First-principles data

crystal, system, theory, remark, ΔΔE_ads vs. clean surface (positive = weaker binding) [eV]
H adsorbed on the Ru(10-15) surface with 1.8 preadsorbed EtCp ligands per nm², surface cell area 1.69 nm², r2SCAN+rVV10//rev-vdW-DF2, the same calculation in rev-vdW-DF2 missed its lab check on clean surfaces; the clean surface's cell may differ in width, -0.07